DFT results

formula	case	method	remark	result
amorphous In-Ga-Zn oxide (In:Ga:Zn = 1:3:6)	In atom (bonded to 5 O at 2.05 to 2.31 Å), defect-free, quenched sample 4	LAK on r2SCAN geometries	such values missed their lab check, which had only other elements; a learned potential made the glass	¹¹⁵In nuclear quadrupole coupling constant (C_Q) 314 MHz
hydroxylated m-ZrO2(-111) surface (4.5 bridging OH/nm²)	reaction O-H* + HfCl4 → O-HfCl3* + HCl at a full inhibitor layer of butanal (bound by butanal + H* → C4H9O*; 3.0 per nm²), 1.33 nm² cell	r2SCAN+rVV10	not checked against measurements; a lower path may exist; from a constrained structure, not a true saddle; the top may be a constrained point on the way into the layer	TS energy relative to separated reactants -0.20 eV; change in transition-state energy due to the inhibitor (inhibited − uninhibited, most favorable site on each) 2.16 eV
asymmetric 55.9° tilt grain boundary about [110], (-1 1 11)/(-7 7 5) in bcc Mo	-	r2SCAN + Landauer transport	this method missed its lab check	Sharvin-corrected specific resistance 0.998 fΩ m²; mean electron reflectivity seen from the (-1 1 11) grain 55.7 %; mean electron reflectivity seen from the (-7 7 5) grain 54.3 %; G/A (Landauer) 0.5515 ×10¹⁵ S/m²
amorphous SiO2 with 4.1 OH/nm²	Mo(CO)6 adsorbed on a full inhibitor layer of benzotriazole (bound by benzotriazole + OH* → C6H4N3* + H2O; 2.1 per nm²), 1.45 nm² cell	transition-state theory on HSE06-D3(BJ)//r2SCAN+rVV10	not checked against measurements; one patch of a glass that a learned potential made; the slab has a lower form; with estimated vibrations	activation energy for molecular desorption from the Arrhenius equation at 250 °C 0.66 eV; base-10 logarithm of the rate constant for desorption of the intact molecule in s⁻¹ at 150 °C 8.5; base-10 logarithm of the rate constant for desorption of the intact molecule in s⁻¹ at 250 °C 10.0; base-10 logarithm of the rate constant for desorption of the intact molecule in s⁻¹ at 350 °C 11.1